Computed values

At the PBEsol level, Si: silicon with 1 F and 2 Si added, structure 11c093 shows an energy from the start of -1.55 eV.